Calculated properties

Task: estimate the r2SCAN+U+rVV10 result for tetragonal K2VCl4F (P4/mmm, #123).
Answer: shortest V–F bond length 1.96 Å, shortest V–Cl bond length 2.38 Å and shortest K–Cl bond length 3.20 Å

Q: What does r2SCAN give for orthorhombic Y2ZnAs (Amm2, #38)?
A: The shortest Zn–As bond length is 2.66 Å, the shortest Y–Zn bond length is 2.97 Å and the shortest Y–As bond length is 2.98 Å.

Q: What does r2SCAN+U+rVV10 give for monoclinic CsCoCrCl6 (C2, #5)?
A: The shortest Cr–Cl bond length is 2.36 Å, the shortest Co–Cl bond length is 2.44 Å and the shortest Cs–Cl bond length is 3.41 Å.

Task: estimate the r2SCAN result for cubic CaYRh2 (Fm-3m, #225).
Answer: shortest Ca–Rh bond length 2.94 Å and shortest Y–Rh bond length 2.94 Å

Q: What does r2SCAN give for orthorhombic Tm3Rh3Ga8 (Immm, #71)?
A: The dNN(Ga–Ga) is 2.51 Å, the shortest Rh–Ga bond length is 2.53 Å, the shortest Tm–Rh bond length is 2.91 Å and the shortest Tm–Ga bond length is 3.00 Å.

Q: What does r2SCAN give for tetragonal Y14ScZr (P4/mmm, #123)?
A: The shortest Y–Zr bond length is 3.52 Å, the dNN(Y–Y) is 3.53 Å and the shortest Y–Sc bond length is 3.54 Å.

Task: estimate the r2SCAN result for monoclinic Ra2BiAmO6 (C2/m, #12).
Answer: shortest Am–O bond length 2.15 Å, shortest Bi–O bond length 2.29 Å and shortest Ra–O bond length 2.88 Å

Q: What does r2SCAN give for monoclinic Y3AmS6 (P2_1/m, #11)?
A: The shortest Y–S bond length is 2.67 Å and the shortest Am–S bond length is 2.86 Å.

Q: What does r2SCAN give for monoclinic La2IrZn3 (Cm, #8)?
A: The dNN(Zn–Zn) is 2.59 Å, the shortest Ir–Zn bond length is 2.62 Å, the shortest La–Ir bond length is 2.93 Å and the shortest La–Zn bond length is 3.05 Å.

Q: What does r2SCAN+rVV10 give for monoclinic Zn3PCl3 (Pm, #6)?
A: The shortest Zn–P bond length is 2.25 Å and the shortest Zn–Cl bond length is 2.29 Å.

Q: What does r2SCAN give for rhombohedral Gd2MgGeO6 (R-3, #148)?
A: The shortest Ge–O bond length is 1.89 Å, the shortest Mg–O bond length is 2.03 Å and the shortest Gd–O bond length is 2.28 Å.

Q: What does r2SCAN give for Ag10Si3S11 (P-1)?
A: The shortest Si–S bond length is 2.09 Å and the shortest Ag–S bond length is 2.41 Å.

Task: estimate the r2SCAN result for tetragonal FeIr6Ga (P4/mmm, #123).
Answer: shortest Fe–Ir bond length 2.68 Å, dNN(Ir–Ir) 2.68 Å and shortest Ir–Ga bond length 2.71 Å

Task: estimate the r2SCAN+rVV10 result for cubic Rb2NaEuBr6 (Fm-3m, #225).
Answer: shortest Eu–Br bond length 2.81 Å, shortest Na–Br bond length 2.81 Å and shortest Rb–Br bond length 3.97 Å

Task: estimate the r2SCAN result for cubic NbW2Mo (F-43m, #216).
Answer: shortest Nb–Mo bond length 2.76 Å, shortest Nb–W bond length 2.76 Å and dNN(W–W) 2.76 Å

Task: estimate the r2SCAN result for orthorhombic CaSbO2Cl (Cmcm, #63).
Answer: shortest Sb–O bond length 2.08 Å, shortest Ca–O bond length 2.38 Å and shortest Ca–Cl bond length 3.09 Å